Q: What does DFT-LDA give for Mg₃ICl₅ (space group P31m, trigonal) (remark: doubtful: it includes the strain energy of another functional's geometry)?
A: The excess enthalpy over a mechanical mixture of P-3m1 MgI₂ and P-3m1 MgCl₂ is 19.33 meV/atom.

Q: What does optB88-vdW give for neutral Se on the Mo site (Se_{Mo}) (next to 6 S) in WMo₃S₄Se₄ (space group P3m1, trigonal) (36-atom cell, from the pure elements) (remark: doubtful: it includes the strain energy of another functional's geometry)?
A: The ΔEf is 6.15 eV.

Q: What does DFT-LDA give for a sheet of C (space group R-3m) (2 layers) (remark: doubtful)?
A: The WF is 4.50 eV.
When C (graphene) is measured, the work function is 4.5 eV (monolayer, undoped).

Q: What does DFT (PBE) give for a neutral In vacancy in CdIn2Se4 (space group P-42m) (28-atom cell)?
A: The average displacement of first-nearest-neighbor atoms away from the defect site is -0.703 Å and the largest displacement magnitude among host-lattice atoms is 1.005 Å.

Task: estimate the r2SCAN meta-GGA result for an I-on-S substitution (I_{S}) (site 3 of 3) in Al₂S₃ (space group Cc, monoclinic) (1 in 18).
Answer: net μ_spin per cell 1 Bohr magnetons and largest atomic spin magnetic moment 0.190 Bohr magnetons

Q: What does DFT-LDA give for an I-on-S substitution (I_{S}) (3-fold site) in Sb₂S₃ (space group R-3m, rhombohedral) (1 in 21)?
A: The calculated widest gap in the density of states around EF is 0.305 eV and the calculated energy gap between occupied and unoccupied states is 0.000 eV.
Experiment gives undoped Sb2S3 (Pnma) a band gap of 1.62 eV.

Task: estimate the DFT (PBEsol) result for Li2InAlS4 (space group I-4).
Answer: lattice constant a 5.611 Å and lattice constant c 10.64 Å

Task: estimate the RPBE result for the (001) surface of Sc2AlN3 (space group I4/mmm) (19.6 Å film) (remark: doubtful: it includes the strain energy of another functional's geometry).
Answer: specific surface energy 0.81 J m-2